Simulation summary

crystal & space group & system & theory & remark & result \\
\hline
monoclinic Ba$_2$BiTaO$_6$ & - & Li on the Bi site, 1/4 substitution & HISS & - & calculated energy gap between occupied and unoccupied states 1.922 eV \\
AuCuIn$_2$Te$_4$ & I$\bar{4}$2m & Cd on the In site, 1/8 substitution & DFT (PBEsol) & - & calculated energy gap between occupied and unoccupied states 0.000 eV \\
CdZnSeTe & Pmn2$_1$ & Ga on the Zn site, doped with 12.5% gallium & DFT (PBEsol) & - & calculated energy gap between occupied and unoccupied states 0.000 eV \\
BaTa$_2$O$_6$ & C2/m & W on the Ta site, 1/12 substitution & DD-RSH-CAM & - & calculated energy gap between occupied and unoccupied states 3.888 eV; net spin magnetisation per cell 1 μB; largest local spin magnetic moment μ$_{spin}$ 0.817 μB \\
Al$_6$As$_5$Sb & C222 & neutral As antisite on the Al site (next to 3 As and 1 Sb), cell size N$_{atoms}$ = 24 & HSE06 hybrid DFT & - & calculated energy gap between occupied and unoccupied states 0.147 eV \\
scheelite-type CaMoO$_4$ & - & As on the O site, 1/16 substitution & r2SCAN meta-GGA & - & calculated energy gap between occupied and unoccupied states 0.750 eV \\
WMo$_2$S$_5$Te & P3m1 & As on the Te site, 1/7 substitution & vdW-DF2 & doubtful: the moment doesn't fit the electron count, so bands are partly filled on this k-mesh & calculated energy gap between occupied and unoccupied states 0.000 eV \\
hexagonal WSi$_2$ & P6$_2$22 & Mg on the W site, 1/9 substitution & r2SCAN meta-GGA & - & calculated energy gap between occupied and unoccupied states 0.000 eV \\